DFT results

| compound | system | theory | remark | favored charge state at EF = EV of orthorhombic Hf0.5Zr0.5O2 [e] | stable charge state (EF at CBM of orthorhombic Hf0.5Zr0.5O2) [e] |
|---|---|---|---|---|---|
| an O vacancy with 2 N in place of 2 O beside it near the interface of orthorhombic Hf0.5Zr0.5O2(100) on amorphous SiO2 | 0.7 Å into the orthorhombic Hf0.5Zr0.5O2 from interface 1 | HSE06 | one site in one model; shallow levels aren't counted; involves a charge at which two N have bonded as N2 or its anion; the defect moves or rebonds away from this site; includes a wider rearrangement of the stack; its depth differs with its charge | 6 | 0.00 |
| H_i near the o-Hf0.5Zr0.5O2(100)/a-Al2O3 interface | interface 1, 6.5 Å deep in orthorhombic Hf0.5Zr0.5O2, binds 1 O when in charge state +1 and 1 Hf + 1 Zr when in charge state -1 | r2SCAN | one site in one model; shallow levels aren't counted; its depth differs with its charge | 1 | -1 |